When interstitial F in amorphous In-Ga-Zn oxide (In:Ga:Zn = 3:2:1) (at a site where it rests at charge -1 as a fluoride ion, with F bonded to Zn at 2.09 Å, In at 2.15 Å, In at 2.34 Å, Fermi level at the conduction band minimum, against ½F2) is calculated with r²SCAN (remark: a learned potential made the glass; not checked against measurements; one site in one model), the formation energy at charge -1 is -3.08 eV.